Calculated properties

## GaSe, doped with 10^17.1 cm⁻³ Cd, grown at 700 °C with anion share 1
VASP (PBEsol with hybrid band edges) results
base-10 logarithm of the hole concentration per cm³: 16.31
log10(compensating charge concentration [cm^-3]): 16.29
chemical-potential supersaturation: 0.00264 eV

## 4H-SiC, doped with 10^17.55 cm⁻³ Al, grown at 1300 °C with anion share 0.8
HSE06 defect energies in mass action results
base-10 logarithm of the hole concentration per cm³: 16.75
decimal logarithm of the solubility in atoms per cubic centimetre: 18.78
chemical-potential supersaturation: -0.747 eV

## Tl-doped SnO (10^17.5 cm⁻³) grown at 300 °C with an anion share of 1
VASP (PBEsol with hybrid band edges) results
base-10 logarithm of the hole concentration per cm³: 17.48
thermal ionisation energy of the acceptor: 0.0606 eV
chemical-potential supersaturation: -0.123 eV

## WS2, doped with 10^20.7 cm⁻³ Nb, grown at 1100 °C with anion share 0.8
VASP (PBEsol) results
base-10 logarithm of the hole concentration per cm³: 20.70
thermal ionisation energy of the acceptor: 0.110 eV
decimal logarithm of the solubility in atoms per cubic centimetre: 20.93
chemical-potential supersaturation: -0.184 eV

## GaSb:Zn (N_Zn = 10^20.15 cm⁻³, T_growth = 700 °C, anion share = 0.85)
Our DFT code (r2SCAN) results
base-10 logarithm of the hole concentration per cm³: 20.15
log10(compensating charge concentration [cm^-3]): 15.67
chemical-potential supersaturation: -0.510 eV

## ZnTe:Cu (N_Cu = 10^16.9 cm⁻³, T_growth = 650 °C, anion share = 0.93)
HSE (33% exact exchange) defect energies in mass action results
base-10 logarithm of the hole concentration per cm³: 16.89
chemical-potential supersaturation: -1.02 eV

## WSe₂:Nb (N_Nb = 10^19.9 cm⁻³, T_growth = 500 °C, anion share = 0.6)
VASP (PBEsol with hybrid band edges) results
base-10 logarithm of the hole concentration per cm³: 19.13
thermal ionisation energy of the acceptor: 0.139 eV
chemical-potential supersaturation: -0.176 eV

## GaAs:Zn (35% AlAs, [Zn] = 10^17.55 cm⁻³, growth temperature 600 °C, anion share 0.42)
VASP (PBEsol with hybrid band edges) results
base-10 logarithm of the hole concentration per cm³: 17.45
thermal ionisation energy of the acceptor: 0.0476 eV
log10(compensating charge concentration [cm^-3]): 12.32
chemical-potential supersaturation: -0.401 eV

## InAs:Be (47% GaAs, [Be] = 10^19.3 cm⁻³, growth temperature 500 °C, anion share 0.6)
Our DFT code (r2SCAN) results
base-10 logarithm of the hole concentration per cm³: 19.30
decimal logarithm of the solubility in atoms per cubic centimetre: 19.71
chemical-potential supersaturation: -0.136 eV

## CuI, doped with 10^15 cm⁻³ Li, grown at 290 °C with anion share 1
VASP (PBEsol with hybrid band edges) results
base-10 logarithm of the hole concentration per cm³: 19.31
log10(compensating charge concentration [cm^-3]): 17.29

## Si, doped with 10^20.37 cm⁻³ Ga, grown at 1200 °C with 10^0 bar of hydrogen, annealed at 600 °C
HSE (25% exact exchange in Si, 33% in Ge) defect energies with mass action results
base-10 logarithm of the hole concentration per cm³: 20.37
log10(compensating charge concentration [cm^-3]): 16.13
chemical-potential supersaturation: 0.191 eV

## GaAs, doped with 10^19.21 cm⁻³ Be, grown at 950 °C with anion share 0.45
Our DFT code (r2SCAN) results
base-10 logarithm of the hole concentration per cm³: 19.21
thermal ionisation energy of the acceptor: 0.0202 eV
log10(compensating charge concentration [cm^-3]): 13.23
chemical-potential supersaturation: -0.808 eV

## SnSe:Ga (N_Ga = 10^16.3 cm⁻³, T_growth = 400 °C, anion share = 1)
VASP (PBEsol with hybrid band edges) results
base-10 logarithm of the hole concentration per cm³: 18.56
thermal ionisation energy of the acceptor: 0.114 eV
chemical-potential supersaturation: 0.0608 eV

## SnS:Na (N_Na = 10^20.22 cm⁻³, T_growth = 370 °C, anion share = 1)
Our DFT code (r2SCAN) results
base-10 logarithm of the hole concentration per cm³: 20.22
log10(compensating charge concentration [cm^-3]): 14.14
chemical-potential supersaturation: -0.0117 eV

## CuAlO₂ grown in a hydrogen ambient (10^0 bar, 1070 °C, anion share 0.7, Cu share 1) with Mg at a doping level of 10^20.6 cm⁻³ and given a post-growth anneal at 600 °C
HSE06 defect energies in mass-action equilibrium results
remark: hydrogen from H2 or its compound with the anion, whichever gives it the lower chemical potential
base-10 logarithm of the hole concentration per cm³: 18.17
log10(compensating charge concentration [cm^-3]): 14.5
chemical-potential supersaturation: 0.0843 eV

## beryllium-doped BAs with a dopant concentration of 10^18.8 cm⁻³, annealed at 575 °C after growth at 900 °C, an anion share of 0.5 and a hydrogen partial pressure of 10^−3 bar
HSE06 (33% exact exchange in cubic BN) defect energies in mass action results
base-10 logarithm of the hole concentration per cm³: 18.80
chemical-potential supersaturation: -0.106 eV

## as-grown Ge:Ga (Ga concentration 10^19.84 cm⁻³, growth at 880 °C)
VASP (PBEsol with hybrid band edges) results
base-10 logarithm of the hole concentration per cm³: 19.84
log10(compensating charge concentration [cm^-3]): 12.57
chemical-potential supersaturation: -0.533 eV

## GaP, doped with 10^17.35 cm⁻³ Mg, grown at 900 °C with anion share 0.4 and 10^−1 bar of hydrogen, annealed at 550 °C
HSE (33% exact exchange) defect energies in mass action results
base-10 logarithm of the hole concentration per cm³: 17.31

## ZnSe:Li (N_Li = 10^19 cm⁻³, T_growth = 600 °C, anion share = 1)
VASP (PBEsol) results
base-10 logarithm of the hole concentration per cm³: 18.66
chemical-potential supersaturation: -0.210 eV

## SnO, doped with 10^18.7 cm⁻³ Li, grown at 520 °C with anion share 1
VASP (PBEsol) results
base-10 logarithm of the hole concentration per cm³: 19.37
thermal ionisation energy of the acceptor: 0.0606 eV
decimal logarithm of the solubility in atoms per cubic centimetre: 19.41
chemical-potential supersaturation: -0.139 eV

## GaP:Zn (N_Zn = 10^18.5 cm⁻³, T_growth = 480 °C, anion share = 0.8)
VASP (PBEsol) results
base-10 logarithm of the hole concentration per cm³: 18.40
log10(compensating charge concentration [cm^-3]): 12.64
decimal logarithm of the solubility in atoms per cubic centimetre: 18.94
chemical-potential supersaturation: -0.138 eV

## MoSe₂:Nb (N_Nb = 10^20.7 cm⁻³, T_growth = 1100 °C, anion share = 0.72)
HSE06 defect energies in mass action results
base-10 logarithm of the hole concentration per cm³: 20.70
decimal logarithm of the solubility in atoms per cubic centimetre: 20.94
chemical-potential supersaturation: -0.164 eV